Task: estimate the r2SCAN+SOC result for Zr7C3N4 [C2/m].
Answer: density of states within about 0.4 eV of the Fermi energy 0.252 states/eV per atom

Q: What does TASK give for YAgS2 [C2]?
A: The calculated lowest direct bandgap is 3.135 eV.

Q: What does HSE06 give for a neutral Pd antisite on the Mg site in Mg2HfPd9 [P4/mmm] (48-site supercell, all Δμ = 0 relative to the elemental phases) (remark: doubtful: it includes the strain energy of another functional's geometry)?
A: The energy of formation is 1.84 eV.

Task: estimate the PET-OMAD-S (machine-learned potential) result for a neutral Zn vacancy (site 2 of 3) in Cd5Zn3S8 [P3m1] (48-atom cell, from the pure elements).
Answer: energy of formation 3.99 eV